| Formula | Space group | Case | Functional | Remark | Equilibrium activation energy Q for diffusion via Ti vacancies in the Ti-rich limit, measured from its lowest-energy site [eV] | Equilibrium activation energy Q for diffusion via Ti vacancies in the B-rich limit, measured from its lowest-energy site [eV] |
|---|---|---|---|---|---|---|
| TiB2 | P6/mmm | dissolved Ge, rich limits set by the pure elements or spontaneous vacancies, ignoring other compounds | RPBE on r2SCAN geometries | the same calculation in r2SCAN missed its lab check; may not be converged with the cell's size; this route is in doubt | 12.88 | 5.75 |